Simulation summary

Q: What does r2SCAN+rVV10 give for a shorted capacitor of polar (Pca21) Hf0.5Zr0.5O2 (001) between Si-ended CoSi2(001) electrodes (6 cation planes thick, ordered alloy, fluorite-type CoSi2 strained to fit the film, abrupt single-domain model, polarization counted from cubic fluorite, at the interface that the polarization points away from) (remark: not checked against measurements; the electrode is strained by up to 5.1%)?
A: The number of contacts from film Hf to electrode Si, normalized by interface area is 11.4 per nm², the minimum Hf(film)–Si(electrode) interatomic distance d<sub>min</sub> is 3.21 Å and the average Hf–Si contact length (Hf in the film, Si in the electrode) is 3.32 Å.